First-principles data

[r2SCAN] YAsSe (Pnma): yttrium 4d occupation number per atom = 1.9, arsenic 4s occupation number per atom = 1.7, DOS-weighted average of E − EF over occupied As 4s states = -10.81 eV, arsenic 4p occupation number per atom = 3.4, selenium 4p occupation number per atom = 4.7, DOS-weighted average of E − EF over occupied Se 4p states = -2.75 eV
[r2SCAN] potassium manganese hafnium sulfide (KMnHfS3) (Cmcm): magnetisation μ0M = 0.35 T, spin polarization P at the Fermi energy = -100 %
[r2SCAN] Mo2Rh3Ir3 (Amm2): C44 = 184 GPa, C55 = 148 GPa, C66 = 151 GPa
[r2SCAN] Ti-Ni-Rh compound Ti2Ni3Rh3 (Pmmm): average Bader charge of Ti = 1.51 e, average Bader charge of Ni = -0.27 e, average Bader charge of Rh = -0.74 e
[r2SCAN shifted to the HSE06 gap] yttrium copper oxide (Y2Cu2O5) (Pna2_1): threshold energy for direct absorption of 1 per micrometer = 3.65 eV, calculated absorption onset relative to the band gap = 0.03 eV, threshold energy for direct absorption of 10 per micrometer = 4.40 eV, direct contribution to the absorption coefficient at 589 nm = 0.00 per μm, ideal solar cell efficiency η (thickness L = 0.5 μm, direct absorption) = 0.6 %
[r2SCAN] VCo2Ga3 (P4/mmm): calculated bandgap = 0.00 eV
[r2SCAN] magnesium cobalt silicide (MgCo2Si) (P4/mmm) (remark: metallic, and in good metals electrons carry most of the heat): B/G ratio = 1.42, longitudinal speed of sound = 6.76 km/s, S-wave velocity VS = 4.07 km/s, vm = 4.50 km/s, Debye temperature TD = 590 K, minimum lattice thermal conductivity = 1.6 W/(m·K)
[r2SCAN+U] uranium(IV) silicate (USiO4) (I4_1/amd): electron DOS effective mass = 16 m0, CB effective density of states at room temperature = 1.5e+21 cm^-3, energy difference from the first conduction band to the next with the same spin = 0.02 eV, hole effective mass mp* = 14 m0, density-of-states mass md* for holes = 18 m0, effective DOS Nv (T = 300 K) = 1.9e+21 cm^-3